Computed values

Formula & Space group & Case & Functional & Remark & Result \\
\hline
HfZrAsP & R3m & (11-20) surface, 7.3 Å film & HSE & - & D(E) averaged from about 0.2 eV below to about 0.2 eV above E$_{F}$ 0.283 states/eV per atom \\
TiTa2Nb5 & I4/mmm & neutral Nb-on-Ti antisite, 32-atom cell & TASK & - & D(E) averaged from about 0.4 eV below to about 0.4 eV above E$_{F}$ 1.357 states/eV per atom \\
Cu7In6 & R-3m & (10-11) surface, 13.3 Å film & HSEsol & doubtful: it includes the strain energy of another functional's geometry & surface energy σ 0.80 J/m2 \\
D03 Fe$_{3}$Ga & - & $\mathrm{Hg_{Ga}}$ center, 12.5% Hg & GGA-PBEsol & - & total magnetic moment per cell 48.24 μ_B; largest local spin magnetic moment μ$_{spin}$ 2.455 μ_B \\